* C₃Ge₅Pb₄Si₄ (Imm2, #44): PET-MAD-S 1.6 (machine-learned potential) (remark: doubtful: the cell and its end members may not have kept one structure) energy relative to the composition-weighted average of PbSiGe₂ and PbSiC₂ in their Amm2 forms 106.9 meV atom⁻¹